According to r2SCAN+rVV10, P42/nmc-phase Hf<sub>0.5</sub>Zr<sub>0.5</sub>O<sub>2</sub> whose cation sites are 3.12% Ba and whose O sites are 1.56% vacant, the vacancies compensating the dopant (Zr<sub>16</sub>Hf<sub>15</sub>BaO<sub>63</sub> SQS supercell, one configuration, matched to the polar phase's (001) plane at +1% biaxial strain, own lowest-energy orientation) (remark: the tetragonal cell is distorted, and is tetragonal only on average) has a mean Born effective charge of Ba of 2.80 e, a mean Born effective charge of Hf of 5.24 e, a mean Born effective charge of Zr of 5.34 e and a mean Born effective charge of O of -2.65 e. According to r2SCAN+rVV10, Ba-doped monoclinic ZrO<sub>2</sub> (P21/c) with Ba on 6.25% of cation sites and charge-compensating vacancies on 3.12% of O sites (Zr<sub>30</sub>Ba<sub>2</sub>O<sub>62</sub> SQS supercell, one configuration, matched to the polar phase's (111) plane at 0% biaxial strain, own lowest-energy orientation) (remark: the monoclinic phase is strongly distorted) has a mean Born effective charge of Ba of 2.90 e, a mean Born effective charge of Zr of 5.29 e and a mean Born effective charge of O of -2.65 e. At the r2SCAN+rVV10 level, P42/nmc-phase Hf<sub>0.5</sub>Zr<sub>0.5</sub>O<sub>2</sub> whose cation sites are 6.25% Ba and whose O sites are 3.12% vacant, the vacancies compensating the dopant (Hf<sub>15</sub>Zr<sub>15</sub>Ba<sub>2</sub>O<sub>62</sub> SQS supercell, one configuration, matched to the polar phase's (001) plane at +2% biaxial strain, own lowest-energy orientation) (remark: the tetragonal cell is distorted, and is tetragonal only on average) shows a mean Born effective charge of Ba of 2.83 e, a mean Born effective charge of Hf of 5.20 e, a mean Born effective charge of Zr of 5.29 e and a mean Born effective charge of O of -2.63 e. At the r2SCAN+rVV10 level, Ba-doped monoclinic HfO<sub>2</sub> (P21/c) with Ba on 3.12% of cation sites and charge-compensating vacancies on 1.56% of O sites (Hf<sub>31</sub>BaO<sub>63</sub> SQS supercell, one configuration, matched to the polar phase's (111) plane at -2% biaxial strain, own lowest-energy orientation) (remark: the monoclinic phase is strongly distorted) shows a mean Born effective charge of Ba of 2.88 e, a mean Born effective charge of Hf of 5.15 e and a mean Born effective charge of O of -2.58 e. According to r2SCAN+rVV10, P42/nmc-phase ZrO<sub>2</sub> whose cation sites are 3.12% Ba and whose O sites are 1.56% vacant, the vacancies compensating the dopant (Zr<sub>31</sub>BaO<sub>63</sub> SQS supercell, one configuration, matched to the polar phase's (111) plane at -2% biaxial strain, own lowest-energy orientation) (remark: the tetragonal cell is distorted, and is tetragonal only on average) has a mean Born effective charge of Ba of 2.83 e, a mean Born effective charge of Zr of 5.39 e and a mean Born effective charge of O of -2.69 e.